Simulation summary

At the DFT-r2SCAN level, Y<sub>2</sub>Ta<sub>2</sub>C<sub>3</sub> (C2/m) shows a N(E<sub>F</sub>) with SOC of 0.36 per eV per atom and an atomization energy per atom with SOC of 7.16 eV atom⁻¹.

According to r2SCAN+U, BiCu<sub>2</sub>F<sub>8</sub> (I222) has a N(E<sub>F</sub>) with SOC of 0.11 per eV per atom.

According to DFT-r2SCAN, TaNb2V (P4/mmm) has a N(E<sub>F</sub>) with SOC of 1.31 per eV per atom and an atomization energy per atom with SOC of 6.19 eV atom⁻¹.

According to DFT-r2SCAN, BaAuIn<sub>5</sub> (P4/mmm) has a N(E<sub>F</sub>) with SOC of 0.44 per eV per atom.

At the DFT-r2SCAN level, Mg3Ru2PtSn3 (P-62m) shows a N(E<sub>F</sub>) with SOC of 0.42 per eV per atom.

According to DFT-r2SCAN, Pd<sub>6</sub>AgAu<sub>5</sub> (Cmmm) has a N(E<sub>F</sub>) with SOC of 0.60 per eV per atom.

According to r2SCAN+rVV10, BiSb<sub>2</sub> (P-3m1) has a N(E<sub>F</sub>) with SOC of 0.10 per eV per atom.

According to DFT-r2SCAN, Li6Tl3In (P21/m) has a N(E<sub>F</sub>) with SOC of 0.29 per eV per atom.

At the DFT-r2SCAN level, Mg<sub>2</sub>Rh<sub>5</sub>SnB<sub>2</sub> (P4/mbm) shows a N(E<sub>F</sub>) with SOC of 0.21 per eV per atom.

At the DFT-r2SCAN level, Au<sub>3</sub>GaSb (P2<sub>1</sub>/m) shows a N(E<sub>F</sub>) with SOC of 0.31 per eV per atom.

According to DFT-r2SCAN, Ba<sub>2</sub>YPoO<sub>6</sub> (R-3) has a N(E<sub>F</sub>) with SOC of 0.20 per eV per atom.

According to DFT-r2SCAN, Ba<sub>2</sub>Au<sub>6</sub>InSi (R-3m) has a N(E<sub>F</sub>) with SOC of 0.34 per eV per atom.

At the DFT-r2SCAN level, Rb2PdPu3O12 (C2/m) shows a N(E<sub>F</sub>) with SOC of 0.06 per eV per atom.

According to DFT-r2SCAN, Sr<sub>3</sub>Au<sub>2</sub>Zn (Pnma) has a N(E<sub>F</sub>) with SOC of 0.57 per eV per atom.

According to DFT-r2SCAN, Ca<sub>2</sub>PbOsO<sub>6</sub> (R3) has a N(E<sub>F</sub>) with SOC of 0.34 per eV per atom.

At the DFT-r2SCAN level, W<sub>10</sub>GeSi<sub>5</sub> (I422) shows a N(E<sub>F</sub>) with SOC of 0.48 per eV per atom.

According to DFT-r2SCAN, MgAu<sub>3</sub>Al (Pmmm) has a N(E<sub>F</sub>) with SOC of 0.27 per eV per atom.

At the DFT-r2SCAN level, Ca<sub>2</sub>Mg<sub>3</sub>Au<sub>2</sub>In (Cm) shows a N(E<sub>F</sub>) with SOC of 0.45 per eV per atom.

At the r2SCAN+rVV10 level, K2TlUTe4 (P2/m) shows a N(E<sub>F</sub>) with SOC of 0.52 per eV per atom.

At the DFT-r2SCAN level, Ca2Au3Al5 (Cmc21) shows a N(E<sub>F</sub>) with SOC of 0.35 per eV per atom.

According to r2SCAN+rVV10, SrAu<sub>3</sub>Sb (Cmcm) has a N(E<sub>F</sub>) with SOC of 0.35 per eV per atom.

At the DFT-r2SCAN level, VCuAu (P4/nmm) shows a N(E<sub>F</sub>) with SOC of 0.50 per eV per atom.

At the DFT-r2SCAN level, ZrTaPt<sub>4</sub> (C2/m) shows a N(E<sub>F</sub>) with SOC of 0.30 per eV per atom and an atomization energy per atom with SOC of 6.55 eV atom⁻¹.

At the DFT-r2SCAN level, BaAu<sub>12</sub>Ga<sub>6</sub> (R-3m) shows a N(E<sub>F</sub>) with SOC of 0.31 per eV per atom.